Relaxed structures from a DFT study of these cases:
- the reaction Hf(OH)2* + F* + H2O(g) → Hf(OH)3* + HF(g) at a top Hf atom (originally bonded to 6 F) on HfF4(100)
- the reaction Hf(OH)3* + F* → Hf vacancy + HfF(OH)3(g) at a top Hf atom (originally bonded to 6 F) on HfF4(100)
- the reaction Hf* + 4 F* → Hf vacancy + HfF4(g) at a top Hf atom (originally bonded to 6 F) on HfF4(100)
- the reaction Hf* + 4 F* + 3 H2O(g) → Hf vacancy + HfF(OH)3(g) + 3 HF(g) at a top Hf atom (originally bonded to 6 F) on HfF4(100)
- the etch reaction HfF4(s) + 3 H2O(g) → HfF(OH)3(g) + 3 HF(g) of bulk HfF4 (C2/c)
- a top Hf atom (originally bonded to 6 F) carrying 2 OH (the surface has 2 F fewer) on HfF4(100)
- a top Hf atom (originally bonded to 6 F) carrying 3 OH (the surface has 3 F fewer) on HfF4(100)

They can include metastable forms and reference structures, such as a clean host or a free molecule. Learned potentials proposed many of the starting structures, and made any amorphous part.

A slab (125 F, 3 H, 32 Hf and 3 O atoms), relaxed in r2SCAN+rVV10 with the first 54 atoms held:
163
Lattice="12.5099 0 0 -3.1301 12.1119 0 0 0 32.5" pbc="T T F"
F 6.862 3.337 6
F -0.847 4.198 6.009
F -0.958 9.393 6
F 3.844 10.254 6.009
F 12.185 1.041 6.611
F 3.534 3.062 6.595
F 4.365 7.097 6.611
F 8.224 9.118 6.595
F 9.27 5.714 6.898
F 1.45 11.769 6.898
F 7.005 0.626 7.086
F -0.815 6.682 7.086
F 9.272 3.13 7.294
F 1.452 9.186 7.294
Hf 7.364 2.529 7.61
Hf 10.753 4.718 7.566
Hf -0.456 8.585 7.61
Hf 2.933 10.774 7.566
F 1.586 2.205 8.095
F 6.276 8.261 8.095
F 4.196 5.037 8.199
F 8.885 11.093 8.199
F 5.468 2.561 8.308
F 10.158 8.617 8.308
F 11.482 2.902 8.389
F 3.661 8.958 8.389
Hf -0.117 1.059 8.47
Hf 3.429 3.119 8.461
Hf 4.573 7.115 8.47
Hf 8.118 9.175 8.461
F 7.421 4.031 8.985
F -0.319 5.206 9.028
F -0.399 10.087 8.985
F 4.371 11.262 9.028
F 1.973 4.347 9.243
F 6.662 10.404 9.243
F 10.512 0.708 9.254
F 3.602 1.217 9.28
F 8.157 1.512 9.276
F 6.129 6.044 9.302
F 2.691 6.764 9.254
F 8.292 7.274 9.28
F 0.337 7.568 9.277
F -1.691 12.1 9.302
F 9.638 5.04 9.384
F 1.818 11.096 9.384
F 0.243 1.979 10.409
F 4.248 3.604 10.396
Hf 7.881 5.522 10.368
Hf 1.084 5.927 10.354
F 4.932 8.034 10.41
F 8.938 9.661 10.396
Hf 0.06 11.578 10.368
Hf 5.774 11.983 10.354
F 7.148 0.32 11.396
F 6.287 4.6 11.417
F 2.78 5.399 11.413
F -0.668 6.356 11.411
F -1.536 10.656 11.408
F 7.471 11.46 11.416
F 4.663 0.4 11.494
F 2.288 0.922 11.52
F 9.428 1.511 11.52
F 8.666 3.91 11.455
F 0.613 4.202 11.453
F 9.348 6.442 11.516
F 6.978 6.983 11.513
F 1.622 7.562 11.526
F 0.836 9.976 11.477
F 5.295 10.266 11.456
Hf 0.914 2.27 12.338
Hf 4.381 4.429 12.313
F 4.689 6.449 12.342
Hf 5.605 8.331 12.33
Hf 9.081 10.484 12.311
F 0.004 0.391 12.355
F 2.782 3.083 12.37
F 7.472 9.146 12.358
F 5.166 2.572 12.747
F 11.419 2.575 12.707
F 3.606 8.631 12.709
F 9.853 8.628 12.733
Hf 5.962 0.704 13.094
F 7.551 2.071 13.113
Hf 9.426 2.877 13.124
F 10.342 4.755 13.08
Hf 10.656 6.772 13.116
F -0.268 8.126 13.071
Hf 1.614 8.919 13.137
F 2.509 10.809 13.064
F 0.881 3.612 13.934
F 5.678 4.777 13.926
F -0.216 5.79 13.949
F 5.599 9.66 13.944
F -2.099 10.814 13.921
F 4.496 11.825 13.887
F 4.013 0.505 13.982
F 9.755 0.986 14.01
F 1.614 1.219 14.041
F 8.078 4.22 13.983
F 3.161 4.913 13.973
F 8.735 6.592 14.026
F 6.311 7.277 14.014
F 7.883 10.964 13.975
F 1.909 7.047 14.058
F 0.278 10.205 14.072
F 6.083 1.387 15.032
F -1.712 7.541 15.037
F 2.407 9.276 15.035
F 10.138 3.207 15.058
Hf 1.425 5.251 15.093
Hf 7.141 5.702 15.086
Hf 6.128 11.335 15.056
Hf -0.655 11.742 15.106
F 2.303 3.619 16.032
F 8.302 0.799 16.105
F 6.722 3.89 16.118
F 7.032 9.763 16.07
F -2.461 12.064 16.148
F -0.192 4.418 16.16
F 8.853 5.204 16.233
F 5.403 6.055 16.178
F 0.499 6.814 16.179
F -1.063 10.001 16.249
F 4.539 10.521 16.154
F 1.151 11.284 16.2
F 10.568 0.053 16.438
F 7.509 7.258 16.392
F 2.792 1.123 16.457
F 2.764 5.981 16.49
Hf 6.845 2.007 16.937
F 4.824 2.377 16.924
Hf 10.429 4.116 16.987
Hf -0.926 8.065 16.981
F 3.728 8.319 17.031
Hf 2.683 10.142 16.974
F 11.474 2.298 17.141
F 9.575 8.461 17.127
F 0.999 8.955 17.236
F 8.756 2.879 17.285
F 10.863 6.127 17.32
F 6.251 0.08 17.444
Hf 12.008 0.464 17.82
Hf 2.939 2.717 17.868
Hf 4.202 6.481 17.89
Hf 7.592 8.736 17.874
F 8.782 10.591 18.126
O 4.239 4.433 18.311
F 1.213 1.327 18.368
F 1.613 3.925 18.528
O 6.017 7.277 18.517
F 6.266 9.95 18.539
H 5.064 4.04 18.642
F 6.615 2.57 18.742
F 10.503 4.055 18.857
F -0.889 8.191 18.853
F 2.777 10.002 18.852
F 11.057 0.735 19.415
F 3.672 1.825 19.363
O 3.231 6.988 19.419
H 5.96 7.492 19.46
F 8.335 8.186 19.525
H 2.718 7.582 19.967

A slab (125 F, 3 H, 32 Hf and 3 O atoms), relaxed in r2SCAN+rVV10 with the first 54 atoms held:
163
Lattice="12.5099 0 0 -3.1301 12.1119 0 0 0 32.5" pbc="T T F"
F 6.862 3.337 6
F -0.847 4.198 6.009
F -0.958 9.393 6
F 3.844 10.254 6.009
F 12.185 1.041 6.611
F 3.534 3.062 6.595
F 4.365 7.097 6.611
F 8.224 9.118 6.595
F 9.27 5.714 6.898
F 1.45 11.769 6.898
F 7.005 0.626 7.086
F -0.815 6.682 7.086
F 9.272 3.13 7.294
F 1.452 9.186 7.294
Hf 7.364 2.529 7.61
Hf 10.753 4.718 7.566
Hf -0.456 8.585 7.61
Hf 2.933 10.774 7.566
F 1.586 2.205 8.095
F 6.276 8.261 8.095
F 4.196 5.037 8.199
F 8.885 11.093 8.199
F 5.468 2.561 8.308
F 10.158 8.617 8.308
F 11.482 2.902 8.389
F 3.661 8.958 8.389
Hf -0.117 1.059 8.47
Hf 3.429 3.119 8.461
Hf 4.573 7.115 8.47
Hf 8.118 9.175 8.461
F 7.421 4.031 8.985
F -0.319 5.206 9.028
F -0.399 10.087 8.985
F 4.371 11.262 9.028
F 1.973 4.347 9.243
F 6.662 10.404 9.243
F 10.512 0.708 9.254
F 3.602 1.217 9.28
F 8.157 1.512 9.276
F 6.129 6.044 9.302
F 2.691 6.764 9.254
F 8.292 7.274 9.28
F 0.337 7.568 9.277
F -1.691 12.1 9.302
F 9.638 5.04 9.384
F 1.818 11.096 9.384
F 0.243 1.979 10.409
F 4.248 3.604 10.396
Hf 7.881 5.522 10.368
Hf 1.084 5.927 10.354
F 4.932 8.034 10.41
F 8.938 9.661 10.396
Hf 0.06 11.578 10.368
Hf 5.774 11.983 10.354
F 7.142 0.333 11.383
F 6.288 4.598 11.414
F 2.779 5.397 11.414
F -0.666 6.359 11.412
F -1.534 10.656 11.409
F 7.469 11.457 11.42
F 4.66 0.398 11.495
F 2.286 0.923 11.521
F 9.424 1.509 11.522
F 8.672 3.911 11.454
F 0.614 4.202 11.45
F 9.349 6.439 11.518
F 6.979 6.982 11.517
F 1.626 7.558 11.531
F 0.839 9.97 11.467
F 5.291 10.265 11.459
Hf 0.913 2.27 12.34
Hf 4.381 4.427 12.313
F 4.691 6.446 12.334
Hf 5.607 8.331 12.325
Hf 9.084 10.484 12.313
F 0.001 0.391 12.356
F 2.783 3.082 12.376
F 7.471 9.145 12.361
F 5.169 2.569 12.744
F 11.418 2.581 12.698
F 3.61 8.619 12.726
F 9.856 8.627 12.732
F 2.521 10.808 13.05
Hf 5.966 0.703 13.091
F 7.551 2.078 13.125
Hf 9.427 2.879 13.124
F 10.348 4.757 13.09
Hf 10.656 6.771 13.119
F -0.266 8.126 13.076
Hf 1.61 8.922 13.129
F 4.531 11.834 13.835
F 0.874 3.615 13.931
F 5.68 4.772 13.916
F -0.203 5.797 13.945
F -2.099 10.817 13.922
F 4.013 0.511 13.976
F 9.782 0.992 14.002
F 1.61 1.219 14.047
F 8.081 4.234 13.969
F 3.16 4.917 13.978
F 8.728 6.601 14.024
F 6.29 7.276 14.021
F 5.59 9.648 13.956
F 0.279 10.219 14.046
F 7.884 10.949 13.98
F 1.921 7.057 14.083
F 6.087 1.346 15.038
F -1.711 7.529 15.038
F 2.397 9.297 15.019
Hf 6.13 11.351 15.045
F 10.122 3.207 15.065
Hf 1.423 5.244 15.104
Hf 7.139 5.696 15.085
Hf -0.646 11.743 15.108
F 2.284 3.586 16.017
H 4.117 8.239 15.973
F 8.316 0.83 16.086
F 6.732 3.872 16.097
F 6.98 9.772 16.094
F 4.497 10.596 16.095
F -0.206 4.419 16.156
F 8.845 5.204 16.239
F 5.387 6.026 16.157
F 0.502 6.811 16.19
F -1.043 9.989 16.228
F 1.161 11.279 16.193
F -2.453 12.039 16.167
F 10.575 0.055 16.428
F 7.507 7.265 16.382
F 2.796 1.113 16.467
F 2.752 5.917 16.542
Hf 6.839 2 16.946
F 4.824 2.387 16.91
O 3.832 8.306 16.895
Hf 10.421 4.114 16.997
Hf -0.933 8.063 16.984
Hf 2.688 10.126 16.996
F 11.47 2.294 17.143
F 9.571 8.494 17.094
F 8.751 2.885 17.311
F 10.852 6.131 17.324
F 0.998 8.955 17.252
F 6.261 0.08 17.481
Hf 12.004 0.462 17.822
Hf 2.941 2.723 17.866
Hf 4.201 6.498 17.906
Hf 7.591 8.722 17.89
F 8.729 10.579 18.145
O 4.228 4.432 18.334
F 1.205 1.321 18.371
F 6.03 7.229 18.405
F 1.599 3.916 18.517
F 6.223 9.857 18.58
F 6.602 2.58 18.744
H 5.044 4.04 18.688
F 10.522 4.056 18.865
F -0.918 8.217 18.852
F 2.823 9.944 18.866
F 3.669 1.81 19.349
F 11.041 0.731 19.409
O 3.205 7.113 19.366
F 8.37 8.045 19.46
H 2.809 7.808 19.894

A slab (125 F, 3 H, 32 Hf and 3 O atoms), relaxed in r2SCAN+rVV10 with the first 54 atoms held:
163
Lattice="12.5099 0 0 -3.1301 12.1119 0 0 0 32.5" pbc="T T F"
F 6.862 3.337 6
F -0.847 4.198 6.009
F -0.958 9.393 6
F 3.844 10.254 6.009
F 12.185 1.041 6.611
F 3.534 3.062 6.595
F 4.365 7.097 6.611
F 8.224 9.118 6.595
F 9.27 5.714 6.898
F 1.45 11.769 6.898
F 7.005 0.626 7.086
F -0.815 6.682 7.086
F 9.272 3.13 7.294
F 1.452 9.186 7.294
Hf 7.364 2.529 7.61
Hf 10.753 4.718 7.566
Hf -0.456 8.585 7.61
Hf 2.933 10.774 7.566
F 1.586 2.205 8.095
F 6.276 8.261 8.095
F 4.196 5.037 8.199
F 8.885 11.093 8.199
F 5.468 2.561 8.308
F 10.158 8.617 8.308
F 11.482 2.902 8.389
F 3.661 8.958 8.389
Hf -0.117 1.059 8.47
Hf 3.429 3.119 8.461
Hf 4.573 7.115 8.47
Hf 8.118 9.175 8.461
F 7.421 4.031 8.985
F -0.319 5.206 9.028
F -0.399 10.087 8.985
F 4.371 11.262 9.028
F 1.973 4.347 9.243
F 6.662 10.404 9.243
F 10.512 0.708 9.254
F 3.602 1.217 9.28
F 8.157 1.512 9.276
F 6.129 6.044 9.302
F 2.691 6.764 9.254
F 8.292 7.274 9.28
F 0.337 7.568 9.277
F -1.691 12.1 9.302
F 9.638 5.04 9.384
F 1.818 11.096 9.384
F 0.243 1.979 10.409
F 4.248 3.604 10.396
Hf 7.881 5.522 10.368
Hf 1.084 5.927 10.354
F 4.932 8.034 10.41
F 8.938 9.661 10.396
Hf 0.06 11.578 10.368
Hf 5.774 11.983 10.354
F 7.151 0.313 11.4
F 6.287 4.599 11.412
F 2.777 5.399 11.414
F -0.666 6.366 11.406
F -1.534 10.655 11.409
F 7.463 11.454 11.42
F 4.665 0.39 11.499
F 2.29 0.925 11.519
F 9.444 1.517 11.511
F 8.663 3.917 11.466
F 0.611 4.204 11.459
F 9.358 6.444 11.499
F 6.98 6.979 11.518
F 1.615 7.567 11.527
F 0.844 9.977 11.48
F 5.297 10.26 11.456
F 0.001 0.387 12.337
Hf 0.918 2.273 12.338
Hf 4.385 4.429 12.307
F 4.689 6.447 12.333
Hf 5.603 8.328 12.333
Hf 9.073 10.481 12.31
F 2.787 3.085 12.369
F 7.472 9.137 12.364
F 5.167 2.572 12.728
F 11.435 2.577 12.723
F 3.605 8.635 12.716
F 9.857 8.622 12.731
Hf 5.957 0.713 13.105
F 7.554 2.068 13.091
Hf 9.435 2.863 13.124
F 10.341 4.75 13.078
Hf 10.658 6.763 13.108
F -0.265 8.121 13.104
Hf 1.614 8.925 13.144
F 2.508 10.811 13.102
F 5.701 4.761 13.918
F -0.196 5.777 13.921
F 5.594 9.658 13.947
F -2.115 10.806 13.912
F 4.492 11.837 13.886
F 3.998 0.512 13.978
F 9.752 0.981 14.004
F 1.586 1.211 14.03
F 0.935 3.616 13.956
F 8.094 4.174 14.019
F 3.19 4.928 13.973
F 8.706 6.567 13.97
F 1.926 7.046 14.03
F 6.283 7.26 14.022
F 7.87 10.956 13.979
F 0.269 10.219 14.05
F 6.057 1.439 15.021
F 10.187 3.194 15.048
F -1.754 7.482 15.042
Hf 1.45 5.288 15.086
Hf 7.162 5.679 15.07
F 2.376 9.241 15.079
Hf 6.106 11.335 15.063
Hf -0.678 11.736 15.088
F 8.293 0.817 16.095
F 2.397 3.767 16.1
F -0.162 4.43 16.142
F 0.477 6.821 16.144
F 7.004 9.77 16.094
F 4.497 10.537 16.133
F 6.736 3.916 16.167
F 8.899 5.222 16.205
F 5.405 6 16.192
F -1.097 9.958 16.197
F 1.046 11.282 16.215
F -2.467 12.032 16.152
F 7.521 7.277 16.312
F 10.555 0.062 16.433
F 2.768 1.203 16.374
F 2.788 6.198 16.46
Hf 6.856 2.02 16.966
Hf 10.466 4.106 16.975
Hf -0.944 8.056 16.977
Hf 2.614 10.173 17.017
F 11.543 2.284 17.132
F 4.842 2.416 17.071
F 9.55 8.46 17.12
F 8.791 2.903 17.249
F 0.973 8.923 17.238
F 6.203 0.091 17.322
F 10.883 6.117 17.347
O 3.854 8.494 17.507
Hf 11.998 0.443 17.83
Hf 2.86 2.66 17.879
Hf 4.271 6.493 17.866
Hf 7.584 8.679 17.852
H 4.573 8.962 18
F 8.634 10.574 18.146
F 1.288 1.081 18.395
O 3.917 4.488 18.371
F 1.33 3.648 18.467
O 6.189 7.086 18.456
F 6.057 9.736 18.475
F 6.835 2.239 18.829
F 10.539 4.024 18.844
F -0.951 8.227 18.842
F 2.455 10.309 18.885
H 3.997 4.433 19.336
F 11.065 0.771 19.421
H 6.218 7.12 19.423
F 3.572 2.013 19.503
F 8.317 8.227 19.534
F 3.856 6.721 19.712

A molecule (1 F, 3 H, 1 Hf and 3 O atoms), relaxed in r2SCAN+rVV10:
8
pbc="F F F"
Hf 0.243 -0.254 -0.167
F 1.435 -1.5 -0.988
O -1.166 -1.235 0.686
H -1.624 -1.492 1.482
O 1.227 0.767 1.125
H 1.567 1.607 1.417
O -0.468 0.894 -1.528
H -1.214 1.213 -2.028
